Computed values

CuNCO (P21/m) by rev-vdW-DF2 (remark: doubtful) => lattice constant a 4.190 Å, lattice constant b 5.019 Å